First-principles data

r2SCAN meta-GGA run on tetragonal Al₄As₂PSb (space group I4̄), ε_biax = +2.4% in the (110) plane (remark: doubtful) finished: electron effective mass = 0.30 m_0